DFT results

C$_{7}$H$_{18}$N$_{2}$O$_{6}$ in No. 4 | r2SCAN+rVV10 shifted to the HSE06 gap | direct absorption onset at α = 1 μm⁻¹: 5.49 eV | computed absorption onset relative to the band gap: 0.06 eV | direct absorption onset at α = 10 μm⁻¹: 6.59 eV | direct contribution to the absorption coefficient at 589 nm: 0.00 per μm | η$_{max}$ of an ideal 0.5 μm thick solar cell (direct transitions only): 0.0 %
orthorhombic AgCsCl$_{2}$ | r2SCAN+rVV10 shifted to the HSE06 gap | direct absorption onset at α = 1 μm⁻¹: 4.35 eV | computed absorption onset relative to the band gap: 0.56 eV | direct absorption onset at α = 10 μm⁻¹: 5.54 eV | direct contribution to the absorption coefficient at 589 nm: 0.00 per μm | η$_{max}$ of an ideal 0.5 μm thick solar cell (direct transitions only): 0.0 %
Zn$_{3}$Rb$_{2}$O$_{4}$ in No. 15 | r2SCAN shifted to the HSE06 gap | direct absorption onset at α = 1 μm⁻¹: 3.18 eV | computed absorption onset relative to the band gap: 0.04 eV | direct absorption onset at α = 10 μm⁻¹: 4.34 eV | direct contribution to the absorption coefficient at 589 nm: 0.00 per μm | η$_{max}$ of an ideal 0.5 μm thick solar cell (direct transitions only): 2.9 %
ScMgCsF$_{6}$ in No. 74 | r2SCAN shifted to the HSE06 gap | direct absorption onset at α = 1 μm⁻¹: 8.88 eV | computed absorption onset relative to the band gap: 0.31 eV | direct absorption onset at α = 10 μm⁻¹: 9.55 eV | direct contribution to the absorption coefficient at 589 nm: 0.00 per μm | η$_{max}$ of an ideal 0.5 μm thick solar cell (direct transitions only): 0.0 %
VBO4 in P-1 | r2SCAN shifted to the HSE06 gap | direct absorption onset at α = 1 μm⁻¹: 4.25 eV | computed absorption onset relative to the band gap: 0.06 eV | direct absorption onset at α = 10 μm⁻¹: 4.64 eV | direct contribution to the absorption coefficient at 589 nm: 0.00 per μm | η$_{max}$ of an ideal 0.5 μm thick solar cell (direct transitions only): 0.0 %
TmHoRb$_{2}$S$_{4}$ in No. 10 | r2SCAN+rVV10 shifted to the HSE06 gap (remark: 4f levels left out) | direct absorption onset at α = 1 μm⁻¹: 3.92 eV | computed absorption onset relative to the band gap: 0.70 eV | direct absorption onset at α = 10 μm⁻¹: 3.99 eV | direct contribution to the absorption coefficient at 589 nm: 0.00 per μm | η$_{max}$ of an ideal 0.5 μm thick solar cell (direct transitions only): 0.1 %
C16H11N2OP in P-1 | r2SCAN+rVV10 shifted to the HSE06 gap | direct absorption onset at α = 1 μm⁻¹: 4.14 eV | computed absorption onset relative to the band gap: 0.20 eV | direct absorption onset at α = 10 μm⁻¹: 4.37 eV | direct contribution to the absorption coefficient at 589 nm: 0.00 per μm | η$_{max}$ of an ideal 0.5 μm thick solar cell (direct transitions only): 0.0 %
C$_{12}$H$_{13}$BrO$_{2}$ in No. 5 | r2SCAN+rVV10 shifted to the HSE06 gap | direct absorption onset at α = 1 μm⁻¹: 5.07 eV | computed absorption onset relative to the band gap: 0.02 eV | direct absorption onset at α = 10 μm⁻¹: 5.27 eV | direct contribution to the absorption coefficient at 589 nm: 0.00 per μm | η$_{max}$ of an ideal 0.5 μm thick solar cell (direct transitions only): 0.0 %
CaRb$_{2}$Cl$_{3}$F in No. 71 | r2SCAN+rVV10 shifted to the HSE06 gap | direct absorption onset at α = 1 μm⁻¹: 6.74 eV | computed absorption onset relative to the band gap: 0.16 eV | direct absorption onset at α = 10 μm⁻¹: 7.51 eV | direct contribution to the absorption coefficient at 589 nm: 0.00 per μm | η$_{max}$ of an ideal 0.5 μm thick solar cell (direct transitions only): 0.0 %
C$_{10}$H$_{12}$N$_{2}$O$_{3}$S in No. 2 | r2SCAN+rVV10 shifted to the HSE06 gap | direct absorption onset at α = 1 μm⁻¹: 3.24 eV | computed absorption onset relative to the band gap: 0.06 eV | direct absorption onset at α = 10 μm⁻¹: 3.24 eV | direct contribution to the absorption coefficient at 589 nm: 0.00 per μm | η$_{max}$ of an ideal 0.5 μm thick solar cell (direct transitions only): 2.5 %
CaGa2O4 in Pna21 | r2SCAN shifted to the HSE06 gap | direct absorption onset at α = 1 μm⁻¹: 4.89 eV | computed absorption onset relative to the band gap: 0.02 eV | direct absorption onset at α = 10 μm⁻¹: 5.49 eV | direct contribution to the absorption coefficient at 589 nm: 0.00 per μm | η$_{max}$ of an ideal 0.5 μm thick solar cell (direct transitions only): 0.0 %
Co$_{2}$AgCs$_{3}$Cl$_{8}$ in No. 164 | r2SCAN+U+rVV10 shifted to the HSE06 gap | direct absorption onset at α = 1 μm⁻¹: 4.43 eV | computed absorption onset relative to the band gap: 0.33 eV | direct absorption onset at α = 10 μm⁻¹: 4.73 eV | direct contribution to the absorption coefficient at 589 nm: 0.00 per μm | η$_{max}$ of an ideal 0.5 μm thick solar cell (direct transitions only): 0.0 %
C$_{7}$H$_{8}$O$_{5}$ in No. 15 | r2SCAN+rVV10 shifted to the HSE06 gap | direct absorption onset at α = 1 μm⁻¹: 5.41 eV | computed absorption onset relative to the band gap: 0.02 eV | direct absorption onset at α = 10 μm⁻¹: 6.22 eV | direct contribution to the absorption coefficient at 589 nm: 0.00 per μm | η$_{max}$ of an ideal 0.5 μm thick solar cell (direct transitions only): 0.0 %
Np$_{2}$LaLiO$_{8}$ in No. 65 | r2SCAN shifted to the HSE06 gap | direct absorption onset at α = 1 μm⁻¹: 4.02 eV | computed absorption onset relative to the band gap: 0.66 eV | direct absorption onset at α = 10 μm⁻¹: 4.36 eV | direct contribution to the absorption coefficient at 589 nm: 0.00 per μm | η$_{max}$ of an ideal 0.5 μm thick solar cell (direct transitions only): 0.3 %
AgZnF3 in P4/mbm | r2SCAN shifted to the HSE06 gap | direct absorption onset at α = 1 μm⁻¹: 4.41 eV | computed absorption onset relative to the band gap: 1.04 eV | direct absorption onset at α = 10 μm⁻¹: 6.41 eV | direct contribution to the absorption coefficient at 589 nm: 0.00 per μm | η$_{max}$ of an ideal 0.5 μm thick solar cell (direct transitions only): 0.2 %
BiCaRbBr$_{6}$ in No. 149 | r2SCAN+rVV10 shifted to the HSE06 gap | direct absorption onset at α = 1 μm⁻¹: 4.35 eV | computed absorption onset relative to the band gap: 0.00 eV | direct absorption onset at α = 10 μm⁻¹: 4.51 eV | direct contribution to the absorption coefficient at 589 nm: 0.00 per μm | η$_{max}$ of an ideal 0.5 μm thick solar cell (direct transitions only): 0.0 %
BeSnF4 in P21/m | r2SCAN+rVV10 shifted to the HSE06 gap | direct absorption onset at α = 1 μm⁻¹: 6.00 eV | computed absorption onset relative to the band gap: 0.36 eV | direct absorption onset at α = 10 μm⁻¹: 6.06 eV | direct contribution to the absorption coefficient at 589 nm: 0.00 per μm | η$_{max}$ of an ideal 0.5 μm thick solar cell (direct transitions only): 0.0 %
Mn2AtCl3 in P-3m1 | r2SCAN+U+rVV10 shifted to the HSE06 gap | direct absorption onset at α = 1 μm⁻¹: 4.27 eV | computed absorption onset relative to the band gap: 0.84 eV | direct absorption onset at α = 10 μm⁻¹: 4.78 eV | direct contribution to the absorption coefficient at 589 nm: 0.00 per μm | η$_{max}$ of an ideal 0.5 μm thick solar cell (direct transitions only): 0.1 %
Ag$_{2}$TeO$_{3}$ in No. 14 | r2SCAN shifted to the HSE06 gap | direct absorption onset at α = 1 μm⁻¹: 3.57 eV | computed absorption onset relative to the band gap: 0.45 eV | direct absorption onset at α = 10 μm⁻¹: 4.02 eV | direct contribution to the absorption coefficient at 589 nm: 0.00 per μm | η$_{max}$ of an ideal 0.5 μm thick solar cell (direct transitions only): 1.1 %
SnSr$_{2}$S$_{4}$ in No. 40 | r2SCAN+rVV10 shifted to the HSE06 gap | direct absorption onset at α = 1 μm⁻¹: 3.64 eV | computed absorption onset relative to the band gap: 0.03 eV | direct absorption onset at α = 10 μm⁻¹: 3.89 eV | direct contribution to the absorption coefficient at 589 nm: 0.00 per μm | η$_{max}$ of an ideal 0.5 μm thick solar cell (direct transitions only): 0.7 %
Bi$_{6}$MgO$_{15}$P$_{2}$ in No. 5 | r2SCAN shifted to the HSE06 gap | direct absorption onset at α = 1 μm⁻¹: 4.47 eV | computed absorption onset relative to the band gap: 0.27 eV | direct absorption onset at α = 10 μm⁻¹: 5.11 eV | direct contribution to the absorption coefficient at 589 nm: 0.00 per μm | η$_{max}$ of an ideal 0.5 μm thick solar cell (direct transitions only): 0.0 %
U$_{2}$CsO$_{6}$ in No. 74 | r2SCAN+U shifted to the HSE06 gap | direct absorption onset at α = 1 μm⁻¹: 2.88 eV | computed absorption onset relative to the band gap: 0.01 eV | direct absorption onset at α = 10 μm⁻¹: 4.52 eV | direct contribution to the absorption coefficient at 589 nm: 0.00 per μm | η$_{max}$ of an ideal 0.5 μm thick solar cell (direct transitions only): 1.6 %
NaPdF3 in P21/m | r2SCAN shifted to the HSE06 gap | direct absorption onset at α = 1 μm⁻¹: 3.16 eV | computed absorption onset relative to the band gap: 0.33 eV | direct absorption onset at α = 10 μm⁻¹: 3.22 eV | direct contribution to the absorption coefficient at 589 nm: 0.00 per μm | η$_{max}$ of an ideal 0.5 μm thick solar cell (direct transitions only): 2.7 %
Mg$_{2}$SeO$_{3}$F$_{2}$ in No. 62 | r2SCAN shifted to the HSE06 gap | direct absorption onset at α = 1 μm⁻¹: 6.88 eV | computed absorption onset relative to the band gap: 0.07 eV | direct absorption onset at α = 10 μm⁻¹: 7.05 eV | direct contribution to the absorption coefficient at 589 nm: 0.00 per μm | η$_{max}$ of an ideal 0.5 μm thick solar cell (direct transitions only): 0.0 %
PaSr$_{2}$Cs$_{3}$S$_{6}$ in No. 12 | r2SCAN+rVV10 shifted to the HSE06 gap | direct absorption onset at α = 1 μm⁻¹: 3.73 eV | computed absorption onset relative to the band gap: 0.28 eV | direct absorption onset at α = 10 μm⁻¹: 3.79 eV | direct contribution to the absorption coefficient at 589 nm: 0.00 per μm | η$_{max}$ of an ideal 0.5 μm thick solar cell (direct transitions only): 0.8 %
Sr3UO6 in P21/c | r2SCAN shifted to the HSE06 gap | direct absorption onset at α = 1 μm⁻¹: 4.31 eV | computed absorption onset relative to the band gap: 0.18 eV | direct absorption onset at α = 10 μm⁻¹: 5.20 eV | direct contribution to the absorption coefficient at 589 nm: 0.00 per μm | η$_{max}$ of an ideal 0.5 μm thick solar cell (direct transitions only): 0.0 %
zavaritskite (BiOF) | r2SCAN shifted to the HSE06 gap | direct absorption onset at α = 1 μm⁻¹: 5.15 eV | computed absorption onset relative to the band gap: 0.64 eV | direct absorption onset at α = 10 μm⁻¹: 5.69 eV | direct contribution to the absorption coefficient at 589 nm: 0.00 per μm | η$_{max}$ of an ideal 0.5 μm thick solar cell (direct transitions only): 0.0 %
wolframite-type TaScO$_{4}$ | r2SCAN shifted to the HSE06 gap | direct absorption onset at α = 1 μm⁻¹: 5.90 eV | computed absorption onset relative to the band gap: 0.06 eV | direct absorption onset at α = 10 μm⁻¹: 6.12 eV | direct contribution to the absorption coefficient at 589 nm: 0.00 per μm | η$_{max}$ of an ideal 0.5 μm thick solar cell (direct transitions only): 0.0 %
KPdAlF6 in P312 | r2SCAN shifted to the HSE06 gap | direct absorption onset at α = 1 μm⁻¹: 4.27 eV | computed absorption onset relative to the band gap: 0.06 eV | direct absorption onset at α = 10 μm⁻¹: 6.45 eV | direct contribution to the absorption coefficient at 589 nm: 0.00 per μm | η$_{max}$ of an ideal 0.5 μm thick solar cell (direct transitions only): 0.0 %
Y$_{3}$NCl$_{6}$ in No. 2 | r2SCAN shifted to the HSE06 gap | direct absorption onset at α = 1 μm⁻¹: 5.05 eV | computed absorption onset relative to the band gap: 0.09 eV | direct absorption onset at α = 10 μm⁻¹: 5.32 eV | direct contribution to the absorption coefficient at 589 nm: 0.00 per μm | η$_{max}$ of an ideal 0.5 μm thick solar cell (direct transitions only): 0.0 %
C$_{10}$H$_{23}$NOZn in No. 2 | r2SCAN+rVV10 shifted to the HSE06 gap | direct absorption onset at α = 1 μm⁻¹: 5.44 eV | computed absorption onset relative to the band gap: 0.13 eV | direct absorption onset at α = 10 μm⁻¹: 6.71 eV | direct contribution to the absorption coefficient at 589 nm: 0.00 per μm | η$_{max}$ of an ideal 0.5 μm thick solar cell (direct transitions only): 0.0 %
InCa$_{2}$NaCl$_{8}$ in No. 10 | r2SCAN+rVV10 shifted to the HSE06 gap | direct absorption onset at α = 1 μm⁻¹: 4.88 eV | computed absorption onset relative to the band gap: 0.12 eV | direct absorption onset at α = 10 μm⁻¹: 5.40 eV | direct contribution to the absorption coefficient at 589 nm: 0.00 per μm | η$_{max}$ of an ideal 0.5 μm thick solar cell (direct transitions only): 0.0 %